Formula	Functional	Remark	Common logarithm of an upper bound on the high-pressure-limit rate constant in s⁻¹ at 200 °C	Common logarithm of an upper bound on the high-pressure-limit rate constant in s⁻¹ at 300 °C	Common logarithm of an upper bound on the high-pressure-limit rate constant in s⁻¹ at 400 °C
gas-phase reaction Al(OEt)3 → Al(OEt)2 + OEt	a collision-limit estimate on CCSD(T)//PBE0-D3(BJ)	not checked against measurements	-32.6	-23.2	-16.6